DFT results

* adsorbate-free W(110) against non-crystalline Si₃N₄ with 4.3 NH₂ and 4.3 NH per square nanometre, initial uptake of dichlorobis(cyclopentadienyl)hafnium after the inhibitor aniline (100 Pa; a layer with a one-molecule gap in each cell wherever it stays), gas-phase precursor at a pressure of 10 Pa: transition-state theory on rev-vdW-DF2//r2SCAN+rVV10 (no better than guessing on published processes) (remark: this method missed its lab check on sticking probabilities; first steps on ideal surfaces, not a film's selectivity; one patch of a glass that a learned potential made; the reference surface relaxed to a lower form; the slab has a lower form; this approach missed its lab check on selectivity; uptake on W(110) may be too high) log10 of the uptake rate on W(110) over that on Si3N4 (150 °C) 8.1